First-principles data

MACE-MPA-0 (machine-learned potential) gives Si<sub>2</sub>TaW [Pmc2<sub>1</sub>] an enthalpy of formation of -0.18 eV atom⁻¹.
DFT (LDA) predicts that CN<sub>2</sub>Nb<sub>2</sub>V [Immm] (remark: doubtful) has an enthalpy of formation of -1.28 eV atom⁻¹.
MACE-MPA-0 (machine-learned potential) gives CoNiPd [I4mm] an enthalpy of formation of 0.03 eV atom⁻¹.
DFT-PBE gives LaSi<sub>8</sub>Sr<sub>3</sub> [R32] an enthalpy of formation of -0.38 eV atom⁻¹.
PBE+D3(BJ) gives Mo<sub>2</sub>S<sub>8</sub>VW [Imm2] an enthalpy of formation of -1.00 eV atom⁻¹.
RPBE gives ordered NaTa<sub>0.5</sub>Nb<sub>0.5</sub>O<sub>3</sub> [R3] an enthalpy of formation of -2.52 eV atom⁻¹.
PET-MAD-S 1.6 (machine-learned potential) predicts that ordered AgCl<sub>0.5</sub>Br<sub>0.5</sub> [P4/nmm] has an enthalpy of formation of -0.59 eV atom⁻¹.
MACE-MPA-0 (machine-learned potential) gives Al<sub>2</sub>NiTa [Fm-3m] an enthalpy of formation of -0.04 eV atom⁻¹.
WC predicts that ordered In<sub>0.5</sub>Ga<sub>0.5</sub>Sb [P3m1] has an enthalpy of formation of -0.07 eV atom⁻¹.
DFT-PBEsol predicts that GeZr [Fm-3m] has an enthalpy of formation of -0.81 eV atom⁻¹.
PBE+U gives Ga<sub>2</sub>O<sub>9</sub>Sb<sub>2</sub>V<sub>2</sub> [Pbam] an enthalpy of formation of -2.19 eV atom⁻¹.
DFT-PBEsol gives ordered PbZr<sub>0.5</sub>Ti<sub>0.5</sub>O<sub>3</sub> [P4mm] an enthalpy of formation of -2.45 eV atom⁻¹.